Simulation summary

Crystal, Symmetry, Case, Method, Electron affinity (EA) [eV], expt.
GeTe, Pnma, "(001) surface, top layer Ge, then 2 Te, from the bulk band edges", r2SCAN+rVV10, 4.11, "GeTe (R3m): electron affinity 4.2 eV (2e+20 carriers per cm³, from Al-Al2O3-GeTe junction, tunnelling)"
Ba3NF3, P2_1/m, "(100) surface, top layer F, then Ba, from the bulk band edges", r2SCAN, 0.76, -
AlK3Cs6Sb4, P6_3/mmc, "(10-12) surface, top layer a half-occupied layer of Cs, then Sb, 2 K, Cs, 2 Cs, K, Al, 2 Cs, 2 Sb and 2 Sb, from the bulk band edges", r2SCAN+rVV10, 1.11, -
Ru3Ti2As2, R3m, "(01-12) surface, top layer a half-occupied layer of Ru, then As, from the bulk band edges", r2SCAN, 3.99, -
ordered MgGeAs1.5P0.5, C2, "(110) surface, top layer a half-occupied layer of As, then Mg, from the bulk band edges", HSE06, 3.25, -
Pt2PdZnO6, Cmmm, "(110) surface, top layer a half-occupied layer of ZnPt, then 2 O, from the bulk band edges", HSE06, 3.52, -
La2MgRuO6, R-3, "(0001) surface, ending in half a plane of Mg over LaO3, from the bulk band edges", HSE06, 1.91, -
SnBa3P3, P2_1/c, "(100) surface, top layer a half-occupied layer of Ba, then P, from the bulk band edges", HSE06, 0.86, -
CdZnS2, I-42d, "(001) surface, ending in Cd (out of CdZn) over 2 S, from the bulk band edges", r2SCAN, 3.66, -
β-NaFeO2-type CdGeN2, -, "(010) surface, top layer N, then CdGe, from the bulk band edges", r2SCAN, 4.69, -
CdCu2GeSe2S2, Fmm2, "(111) surface, top layer a half-occupied layer of Cd, then S, from the bulk band edges", HSE06, 4.60, -
ordered AgGa0.5Al0.5Se2, I-4, "(110) surface, top layer Se, then AgAl, from the bulk band edges", r2SCAN+rVV10, 4.55, -
BiKP2S6, P2_1, "(100) surface, top layer S, then S, from the bulk band edges", r2SCAN, 3.77, -
Nb2O3, R-3, "(10-11) surface, ending in O over O and 2 Nb, from the bulk band edges", HSE06, 3.53, -
GaAlTeO6, P42nm, "(101) surface, ending in O over Ga, O, O and Te, from the bulk band edges", HSE06, 4.54, -
SnIn2Te, I-42d, "(101) surface, top layer a half-occupied layer of In, then Te, from the bulk band edges", r2SCAN+rVV10, 4.70, -